DFT (r2SCAN) run on IrSi (space group Pnma), F trapped at a vacancy of Ir (remark: not checked against measurements) finished: base-10 logarithm of the number of vacancies per host atom needed to bind half of the fluorine atoms at 100 °C = -32.4, base-10 logarithm of the number of vacancies per host atom needed to bind half of the fluorine atoms at 400 °C = -17.9, base-10 logarithm of the number of vacancies per host atom needed to bind half of the fluorine atoms at 800 °C = -11.2